First-principles data

We ran SevenNet-0 (machine-learned potential) on Co2Cu7Sn3 in P3m1 (remark: without LO-TO splitting) and found that its highest zone-center phonon is 193 cm-1.